Within r2SCAN, orthorhombic ordered MnAs0.5P0.5 in Pmma, #51 is found to have an energy relative to competing phases of 37 meV atom⁻¹ and an electronic DOS g(E_F) of 0.43 per eV per atom.